TbCrO4 (I41/amd)
functional: DFT (r2SCAN)
remark: 4f levels left out
total magnetization excluding 4f moments: 1 μB per formula unit
magnetization μ₀M without 4f moments: 0.15 T
spin polarization P at E_F (%, excl. 4f moments): 100